First-principles data

| Formula | Symmetry | Case | Functional | Remark | Result |
|---|---|---|---|---|---|
| chalcopyrite CuBSe2 | I-42d | -4.5% uniaxial strain along [001] | PBEsol+D3 | - | calculated VBM–CBM gap 1.26 eV |
| AlCuNiZr | F$\bar{4}$3m | - | MS-PBEl | - | N(E) within ~0.2 eV of E$_F$ 0.441 states/eV per atom; mean magnitude of the group velocity on the Fermi surface 3.913 10⁵ m/s |
| Cd$_2$Ge$_2$PSbAs$_2$ | C2 | - | SevenNet-l3i5 (machine-learned potential) | - | compression modulus 49 GPa |
| SnPbBa$_2$Se$_3$S | Pm | +2% axial strain in the [001] direction | PET-OMat-S (machine-learned potential) | - | E$_{strained}$ − E$_{unstrained}$ 0.977 meV/atom; uniaxial stress σ (positive in tension) 0.444 GPa |
| Co$_2$Mo | Immm | biaxial ε$_∥$ = +3%, (001) plane | AM05+SOC | - | calculated VBM–CBM gap 0.00 eV |
| Ti2VSi6 | C222 | - | LAK | - | N(E) within ~0.2 eV of E$_F$ 0.308 states/eV per atom |
| ZnPt$_7$ | Fm$\bar{3}$m | - | PET-OMat-S (machine-learned potential) | - | polycrystalline longitudinal elastic wave velocity v$_l$ 3.834 km/s; v$_t$ (polycrystal) 1.642 km/s; Debye characteristic temperature from elastic data 222.1 K |
| ZnLiRbF$_6$ | P312 | - | HISS | doubtful: a missing or small moment may come from starting with too little spin, or none | lowest zone-center optical phonon frequency (negative if imaginary) -2275 1/cm |
| rutile SnO2 | P42/mnm | +3% shear strain between [100] and [001] | vdW-DF-C09 | - | E$_{strained}$ − E$_{unstrained}$ 2.858 meV/atom; shear stress component 2.365 GPa |
| LuTeCl | P4/nmm | - | SevenNet-l3i5 (machine-learned potential) | - | compression modulus 70 GPa |
| Al$_6$Ag$_2$FeMn$_3$ | I4mm | - | PET-OMat-S (machine-learned potential) | - | isotropic shear modulus μ (Hill approximation) 56.39 GPa; VRH Young's modulus 145.7 GPa; highest phonon frequency at q = 0 for the cell used in the calculation 356.4 1/cm; mixing enthalpy with respect to P4/mmm Fe$_2$AgAl$_3$ and P4/mmm Mn$_2$AgAl$_3$ 11.85 meV/atom; ν (Hill average) 0.292; polycrystalline longitudinal elastic wave velocity v$_l$ 5.714 km/s |
| Al$_2$Ga$_2$As$_2$PSb | P2 | - | GGA-PBEsol | without LO-TO splitting | highest phonon wavenumber at q = 0 (without LO–TO splitting) 389 1/cm |
| PtNiIr$_{10}$ | I4/mmm | - | SevenNet-0 (machine-learned potential) | - | ΔH$_f$ 0.02 eV/atom |
| Al$_2$Cs$_2$N$_2$S | C2/m | - | HSE | - | calculated minimum direct band gap 2.477 eV |
| NiPtPb2 | P-3m1 | - | GGA-PBEsol | - | elastic stiffness constant C$_{13}$ 81.59 GPa; elastic stiffness constant C$_{33}$ 203.7 GPa; elastic stiffness constant C$_{44}$ 53.56 GPa; ν (Hill average) 0.335; polycrystalline longitudinal elastic wave velocity v$_l$ 3.429 km/s; v$_t$ (polycrystal) 1.707 km/s |
| WAlYS$_6$ | P312 | - | DFT-LDA | doubtful: it includes the strain energy of another functional's geometry | ΔH$_f$ -1.06 eV/atom |